Computed values

At the GGA-PBEsol level, the band of the skeletal bend at N bonded to two C and Mo (mixed with the skeletal bend at Mo bonded to three N and O; torsion of CH3 bonded to N; one mode per cell) at the reacting site after the step O-H* + Mo(NMe2)4 → O-Mo(NMe2)3* + HNMe2 on hydroxylated (101) face of α-cristobalite SiO2 with 4.9 OH nm⁻² present as single silanols (in-plane cell area of 1.6 nm²) (remark: such values missed their lab check in r2SCAN+rVV10; the product may have lower forms; less sure, as it couples to atoms that were held) shows a harmonic wavenumber of 296 cm-1.